Computed values

## PbCd2ZnSe4 (Cm), Li substituting for Zn, 1 in 4
HISS results
remark: doubtful: the k-mesh, or the interpolation on it, may be too coarse
calculated largest gap near E_F: 0.973 eV